| Formula | Symmetry | System | Method | Remark | Result |
|---|---|---|---|---|---|
| Cd4OS3 | Pmn21 | V on Cd's site, site 2a at 0 0.82 0.45 | r2SCAN with HSE06 band edges | further charges may be stable | number of unpaired electrons per defect of charge +3 0.00; number of unpaired electrons per defect of charge +2 1; number of unpaired electrons per defect of charge +1 2 |
| Ga5Sc3O12 | Ia-3d, cubic | scandium vacancy (V_Sc) | r2SCAN with HSE06 band edges | - | trap level Et − Ev (1+/1-) 1.16 eV; trap depth Ec − Et (1+/1-) 4.29 eV; trap level Et − Ev (2-/3-) 1.86 eV; trap depth Ec − Et (2-/3-) 3.58 eV |
| (101) ZrBaN2 surface | P4/nmm, tetragonal | terminated by Ba over N | DFT (r2SCAN) | - | Ba surface-atom displacement along the outward normal, referenced to the slab center -0.23 angstrom |
| ordered zinc-blende In0.5Ga0.5As | - | diffusion of arsenic-site antimony via arsenic vacancies, 1+ charge state | DFT (r2SCAN) | - | three-dimensional migration energy 2.64 eV; energy at the top of the highest solute-atom jump 2.49 eV |
| (001) alpha-YSF surface | - | terminated by S over Y, from the bulk band edges | hybrid DFT (HSE06) | - | ionization potential 7.25 eV |
| Sc2TeSe2 | Immm | interstitial H | DD-RSH-CAM | - | trap level Et − Ev (1+/1-) 1.23 eV; trap depth Ec − Et (1+/1-) 0.29 eV |
| NiCo2La6 | P-31m, trigonal | - | r2SCAN+rVV10 | - | geometric thickness of one layer (without vdW radii) 2.84 angstrom; monolayer strain on release from the crystal 2.4 %; layer-to-layer distance in the crystal 6.61 angstrom; shortest interatomic distance between layers 4.21 angstrom |
| GaAgSiS4 | I-4, tetragonal | gallium-site nickel (Ni_Ga), in the growth regime where the defect forms most readily | r2SCAN with HSE06 band edges | further charges may be stable | formation energy (charge +3, Fermi level at VBM) 1.12 eV; formation energy (charge +2, Fermi level at VBM) 0.97 eV; formation energy (charge +1, Fermi level at VBM) 0.44 eV; formation energy (charge 0, Fermi level at VBM) 0.88 eV; formation energy (charge -1, Fermi level at VBM) 2.16 eV; formation energy (charge -2, Fermi level at VBM) 5.18 eV |
| (010) InHg2CuS4 surface | Pmn21, orthorhombic | terminated by 2 Hg over 2 S | DFT (r2SCAN) | - | Hg surface-atom displacement along the outward normal, referenced to the slab center -0.60 angstrom |
| (110) C10H12MnN2O6 surface | C2/c, monoclinic | terminated by H (out of NH2) over H (out of CH), H (out of OH), C (out of C2H), C, H, H, CH (out of C2H), O (out of OH), C (out of CH), NH (out of NH2) and CO | r2SCAN+rVV10 | - | mean in-plane tensile surface stress 0.1 N/m |
| α-GaN | - | complex formed by a gallium interstitial and gallium-site manganese (Ga_i–Mn_Ga) | hybrid DFT (HSE06) | Mn_Ga–Ga_i(+2) has rearranged away from the named sites; shallow levels aren't counted | q_max (most positive stable charge) 2 e |
| Au2SrO4 | I41/a, tetragonal | oxygen-site fluorine (F_O), chemical potentials set by the host's decomposition products | r2SCAN with HSE06 band edges | further charges may be stable | formation energy (charge +1, Fermi level at VBM) 0.51 eV; formation energy (charge 0, Fermi level at VBM) 2.40 eV; formation energy (charge -1, Fermi level at VBM) 5.03 eV |